- C20H24Cl2N8Ru (I4): r²SCAN+rVV10 m*_h,∥c 14 m0
- MnNa2GeBr6 (R3): r²SCAN+U+rVV10 hole effective mass in the ab plane 2.4 m0, m*_h,∥c 2.0 m0
- NiRb2O2 (I4/mmm): r²SCAN+U hole effective mass in the ab plane 3.1 m0
- CuRhSnSe4 (Imma): DFT (r2SCAN) m_h* (∥ b) 0.76 m0, hole mass along the a-axis 1.0 m0, m*_h,∥c 1.4 m0
- InTl2NaCl6 (I4/m): r²SCAN+rVV10 hole effective mass in the ab plane 4.9 m0, m*_h,∥c 3.2 m0
- Cd2HgSeS2 (Cmc21): r²SCAN+rVV10 hole mass along the a-axis 0.89 m0, m_h* (∥ b) 0.93 m0, m*_h,∥c 1.4 m0
- K2PbCdCl6 (P4mm): r²SCAN+rVV10 hole effective mass in the ab plane 0.80 m0, m*_h,∥c 0.33 m0
- HgLiRbF4 (P21/m): DFT (r2SCAN) m_h* (∥ b) 17 m0, m* of holes at 3° from the normal to (001) 36 m0
- 2H-VS2 (P63/mmc): r²SCAN+rVV10 hole effective mass in the ab plane 1.5 m0, m*_h,∥c 0.78 m0
- CrBaF4 (I4/mcm): r²SCAN+U hole effective mass in the ab plane 15 m0
- C11H11N5O7 (P-1): r²SCAN+rVV10 hole mass along the a-axis 1.3 m0
- Ce2SiCl2 (R-3m): r²SCAN+rVV10 hole effective mass in the ab plane 27 m0
- TcCa2K3O6 (C2/m): DFT (r2SCAN) hole mass along the a-axis 2.7 m0, m_h* (∥ b) 31 m0
- MgBaB2O5 (C2): DFT (r2SCAN) effective mass of holes at an angle of 2° to [10−1] 2.2 m0, m_h* (∥ b) 2.4 m0, effective mass of holes at an angle of 24° to [101] 27 m0
- Sr4PCl5 (Immm): r²SCAN+rVV10 hole mass along the a-axis 0.48 m0, m_h* (∥ b) 3.6 m0, m*_h,∥c 39 m0
- C26H34N4O10 (P-1): r²SCAN+rVV10 m_h* (∥ b) 19 m0
- K4Cm2(CO3)3F4 (C2): DFT (r2SCAN) effective mass of holes at an angle of 24° to [101] 5.8 m0, m_h* (∥ b) 5.8 m0
- Nd5Pm3N8 (R-3m): DFT (r2SCAN) hole effective mass in the ab plane 0.45 m0, m*_h,∥c 0.44 m0
- Sc2BrCl2 (C2/m): r²SCAN+rVV10 effective mass of holes at an angle of 21° to [101] 2.4 m0, m_h* (∥ b) 4.7 m0, effective mass of holes at an angle of 9° to [10−1] 28 m0
- AlLaBaTe4 (P21/m): r²SCAN+rVV10 m_h* (∥ b) 0.19 m0, m_h* normal to the bc plane 1.6 m0, m*_h,∥c 2.2 m0
- CsLi2(OH)3 (P21/m): DFT (r2SCAN) effective mass of holes at an angle of 8° to [10−1] 4.7 m0, effective mass of holes at an angle of 8° to [101] 5.9 m0, m_h* (∥ b) 15 m0
- AuCsI6 (P-1): r²SCAN+rVV10 hole effective mass m_h* at 16° from the b* axis 0.88 m0, effective mass of holes at an angle of 20° to [1−11] 1.7 m0, effective mass of holes at an angle of 7° to [10−1] 3.9 m0
- TaCrCa2O6 (I4/m): r²SCAN+U hole effective mass in the ab plane 3.6 m0
- C19H13BF2N2O2 (Cc): r²SCAN+rVV10 hole effective mass at 4 degrees from the direction perpendicular to the bc plane 8.6 m0, effective hole mass along a direction tilted 4° from the c axis 9.9 m0, m_h* (∥ b) 14 m0
- Na3Y3US8 (R-3m): DFT (r2SCAN) hole effective mass in the ab plane 18 m0
- NbAg3O4 (Pmn21): DFT (r2SCAN) hole mass along the a-axis 1.3 m0, m_h* (∥ b) 4.1 m0, m*_h,∥c 12 m0
- NbTl3Br2F6 (P-3m1): DFT (r2SCAN) hole effective mass in the ab plane 0.63 m0, m*_h,∥c 0.33 m0
- Mn2Ca2O7 (P-1): r²SCAN+U effective mass of holes normal to the (010) plane 8.3 m0
- SnKF5 (C2/c): DFT (r2SCAN) hole effective mass at 11 degrees from the direction perpendicular to the bc plane 22 m0, m_h* (∥ b) 38 m0
- C26H36Al2Cl6N2 (P-1): r²SCAN+rVV10 m* of holes at 10° from the normal to (001) 11 m0, effective mass of holes at an angle of 5° to [1−10] 28 m0, effective mass of holes at an angle of 12° to [110] 40 m0
- C6H7N3O (C2/c): r²SCAN+rVV10 m_h* (∥ b) 2.7 m0, effective hole mass along a direction tilted 3° from the c axis 12 m0
- Ag2CeTl2Te4 (C2/m): r²SCAN+rVV10 m_h* (∥ b) 0.33 m0, effective mass of holes at 4° to the a-axis 1.7 m0, m* of holes at 4° from the normal to (001) 3.8 m0